First-principles data

Compound; System; Theory; Remark; out-of-plane IR intensity per cell [km/mol]
H/Ge(100)-(2×1) at 1 ML coverage (one H on each dimerized Ge); "band of the Ge-N stretch of N bonded to two C and Ge (mixed with the symmetric N-C stretch of CH3 bonded to N; one mode per cell) at the reacting site after the step Ge-H* + SiMe3(NMe2) → Ge-NMe2* + SiHMe3, cell area 1.3 nm²"; rev-vdW-DF2; "not checked against measurements; the product may have lower forms"; 5.7
clean Ru(0001); "band of the wag of H bonded to Ru and Si (the higher in wavenumber of 2 such; one mode per cell) at the reacting site before the step SiH3* → SiH2* + H* (earlier: SiH4 dissociates at its bond to H), cell area 1.0 nm²"; r2SCAN+rVV10; "not checked against measurements; other bonds also changed, which the equation doesn't show"; 0.0
hydroxylated m-ZrO2(001) surface at a bridging OH coverage of 7.5 nm⁻²; "band of the bend of OH bonded to Mo and two Zr (mixed with the bend of OH bonded to two Zr; the higher in wavenumber of 2 such; one mode per cell) at the reacting site after the step O-H* + MoO2Cl2 → O-MoO2Cl* + HCl, cell area 1.1 nm²"; rev-vdW-DF2; "not checked against measurements; the product may have lower forms"; 36
(0001) surface of β-Si3N4 bearing 6.0 NH2 and 6.0 NH per square nanometer; band of the N-H stretch of weakly hydrogen-bonded NH2 bonded to Si (one mode per cell) at the reacting site after the step N-H* + HfI4 → N-HfI3* + HI, cell area 1.5 nm²; rev-vdW-DF2; "not checked against measurements; the product may have lower forms"; 28
OH-terminated α-cristobalite SiO2(101) with 4.9 single Si-OH groups per nm²; "band of the rock of CH3 bonded to N (the 2nd highest in wavenumber of 3 such; 2 modes per cell) at the reacting site after the step O-Mo(NMe2)3* → O-MoH(NMe2)2* + MeN=CH2 (earlier: Mo(NMe2)4 binds at O-H and loses NMe2 as HNMe2), cell area 1.6 nm²"; rev-vdW-DF2; "not checked against measurements; the product may have lower forms"; 2.5
hydroxyl-covered (0001) face of alpha-Al2O3 with 15.3 bridged OH groups/nm²; "band of the Al-O stretch of O bonded to two Al and Hf (mixed with the Hf-O stretch of O bonded to two Al and Hf; one mode per cell) at the reacting site before the step O-H* + O-Hf(OH)3* → (O)2Hf(OH)2* + H2O (earlier: HfCl4 binds at O-H and loses Cl as HCl, then H2O replaces the grafted group's Cl with OH, releasing HCl (three times)), cell area 1.4 nm²"; r2SCAN+rVV10; not checked against measurements; 71
bare amorphous-InGaZnO4 surface; "band of the umbrella of CH3 bonded to two Zn (mixed with the umbrella of CH3 bonded to Ga; one mode per cell) at the reacting site after the step AlMe2* → AlMe* + Me* (earlier: AlMe3 monomer dissociates at its bond to Me), cell area 1.2 nm²"; rev-vdW-DF2; "not checked against measurements; one small patch, and a learned potential made the glass; the product may have lower forms"; 0.5
Si(111) with a full monolayer of OH groups in on-top sites; "band of the torsion of OH bonded to Si (mixed with the motion of the slab's own bonds; 5 modes per cell) at the reacting site before the step O-H* + HfCl4 → O-HfCl3* + HCl, cell area 1.2 nm²"; rev-vdW-DF2; "not checked against measurements; an idealized termination; less sure, as it couples to atoms that were held"; 0.0
clean Mo(110); band of the antisymmetric N-H stretch of NH2 bonded to two Mo (one mode per cell) at the reacting site before the step NH2* → NH* + H* (earlier: NH2 is adsorbed alone), cell area 1.1 nm²; DFT (PBEsol); not checked against measurements; 0.0
clean Al(111); "band of the skeletal bend at C bonded to Mo and O (mixed with the skeletal bend at Mo bonded to three Al and five C; the 3rd highest in wavenumber of 4 such; 2 modes per cell) at the reacting site after the step Mo(CO)6 → Mo(CO)5* + CO*, cell area 1.1 nm²"; rev-vdW-DF2; "not checked against measurements; the product may have lower forms"; 0.0
fluorinated monoclinic HfO2(-111), with 18.3 F per nm²; "band of the Hf-F stretch of F bonded to two Hf (mixed with the skeletal bend at Hf bonded to four F and three O; skeletal bend at Hf bonded to three F and four O; the lower in wavenumber of 2 such; 3 modes per cell), cell area 1.3 nm²"; rev-vdW-DF2; "not checked against measurements; less sure, as it couples to atoms that were held"; 9.3
clean Rh(111); "band of the in-plane vibration of H bonded to three Rh (the lower in wavenumber of 2 such; one mode per cell) at the reacting site after the step H2O → OH* + H* (H2O dissociates at a bond to H), cell area 1.0 nm²"; DFT (PBEsol); "not checked against measurements; the product may have lower forms"; 0.0